Simulation summary

| formula | space group | system | theory | result |
|---|---|---|---|---|
| TaAg2Cu3 | P4mm | 16 GPa | DFT (r2SCAN) | volume change -8.439 % |
| CaAuSb | P63mc | - | hybrid DFT (HSE06) | lowest q = 0 optical phonon frequency ν_opt (minus sign if imaginary) 46.33 cm^-1 |
| YNiCdSi2 | I-4m2 | - | hybrid DFT (HSE06) | density of states within about 0.2 eV of the Fermi energy 0.189 states/eV per atom; isotropic shear modulus μ (Hill approximation) 62.10 GPa; Young's modulus E in the Hill approximation 157.1 GPa; C11 173.0 GPa; C12 75.76 GPa; C13 76.00 GPa |
| trimanganese silicide | P63/mmc | at the lattice parameters of Mn3Ge | DFT-PBEsol | mean nearest-neighbour distance 2.505 Å; avg. NN distance at the Si site (12 neighbors) 2.541 Å |
| In2PdClBr3 | Amm2 | - | SevenNet-0 (machine-learned potential) | ΔEf -0.7 eV/atom |
| tetragonal H4NI | - | - | SCAN+rVV10 | volume per atom 13 Å3/atom |
| ordered Ba0.5Sr0.5GaSi | Pmm2 | - | GAM | calculated band-gap energy 0.0 eV |
| PdNiP | P-62m | on the lattice of PdNiAs | PBEsol+DMFT | maximum PM-phase persistent d-shell moment 0.072 Bohr magnetons; max. d-shell μ_inst 1.010 Bohr magnetons; quasiparticle mass renormalisation 1.221 |
| MgV3N | Pm-3m | - | N12 | polarization-averaged intraband plasma energy 3.424 eV; direction-averaged ρλ 7.430 10⁻¹⁶ Ω m²; VRH Poisson's ratio 0.404; polycrystalline longitudinal sound velocity 6.858 km/s; vt (polycrystal) 2.758 km/s; Debye temperature from elastic constants 402.0 K |
| BTe | P-3m1 | - | AFQMC | cohesive energy Ec 4.080 eV/atom |
| ordered Ga0.8Al0.2P0.2As0.8 | R3m | - | HSEsol | calculated band-gap energy 1.5 eV |
| Pd2AuCu | P4/mmm | - | r2SCAN-L | volume per atom 15 Å3/atom |